r2SCAN+rVV10 run on SnC6P2H18Cl4(001) (space group P21/c) finished: surface energy = 0.12 J/m2
DFT (r2SCAN) run on Ba2CrNbO6 (space group P63/mmc) finished: lowest optical vibration at Γ = 55 cm⁻¹
DFT (r2SCAN) run on Sc3V2Si3(10-10) (space group P63/mcm) finished: work function = 3.29 eV
derived from a search for surface states (r2SCAN+rVV10) run on CuCdGaS3 (space group Cc) (remark: may differ on a face or cut of like energy) finished: share of the crystal's semilocal gap that the face keeps = 100 %
DFT (r2SCAN) run on NbW4 (space group R-3m) finished: formation energy = -0.05 eV/atom
DFT (r2SCAN) run on LaHfSbO6(2-1-12) (space group P312) finished: surface energy = 1.13 J/m2
DD-RSH-CAM with spin-orbit coupling run on CdZn4O5 (space group I-4m2) finished: theoretical excess of the least direct gap over the band gap by DD-RSH-CAM = 0.00 eV
r2SCAN+rVV10 run on chalcopyrite ZnSiSb2 finished: density = 5.16 g/cm³, energy above competing phases = 40 meV/atom, cohesive energy = 3.02 eV/atom
hybrid DFT (HSE06) run on Sr3In2(PO4)4 (space group P21/c) finished: formation energy = -2.61 eV/atom
DFT (r2SCAN) run on Ba2SrSeO6(100) (space group Fm-3m) finished: surface energy = 0.86 J/m2
derived from HSE06, and from the study of doping limits (r2SCAN+rVV10, against HSE06's band edges) run on CsNdCdTe3 (space group Cmcm) finished: span between the two doping limits = 1.90 eV
DFT (r2SCAN) run on BiO(NO3) (space group Aem2) finished: density = 5.82 g/cm³, energy above competing phases = 34 meV/atom, cohesive energy = 3.78 eV/atom [experiment: BiO(NO3) (phase not stated): density 4.93 g/cm³ (298 K)]
DFT (r2SCAN) run on Ba2Sn (space group Pnma) finished: shear modulus = 11 GPa, Young's modulus = 29 GPa
r2SCAN+U run on Sr2MoO5 (space group P1) finished: density = 4.44 g/cm³, energy above competing phases = 70 meV/atom
DFT-PBEsol run on Nd2Zn15Ge2 (space group R-3m) (remark: 4f moments left out) finished: magnetic moment = 0.00 μB/atom
r2SCAN+rVV10 run on RbTmBr4(130) (space group C2/c) (remark: perhaps lowered by a distortion) finished: surface energy = 0.13 J/m2
DFT (r2SCAN) run on NbPd6Au5 (space group Cmmm) finished: bulk modulus = 176 GPa
hybrid DFT (HSE06) run on Te5O4F22 (space group I41/a) finished: theoretical band gap = 5.42 eV
r2SCAN+rVV10 run on Mg3Hg2S5 (space group I-4m2) finished: magnetic moment = 0.00 μB/atom
the study of adsorption in HSE06+D4 (starting from r2SCAN+rVV10's structures) run on beta-NaFeO2-type MgSiN2(010), slab: large finished: adsorption energy of CO by HSE06+D4 = -1.21 eV
G0W0 with the Bethe-Salpeter equation (from r2SCAN) run on ZrMo2O8 (space group Pmn21) (remark: estimated for the indirect exciton, with the direct one at 4.16 eV) finished: theoretical optical gap by G0W0 and the Bethe-Salpeter equation = 4.02 eV
r2SCAN+rVV10 run on Ca2HgSe3 (space group Cc) finished: bulk modulus = 40 GPa
r2SCAN+rVV10 run on Sb2AsSe (space group Cm) finished: volume = 26.1 Å³/atom
DFT (r2SCAN) run on B2 RhIn(221) finished: work function = 4.43 eV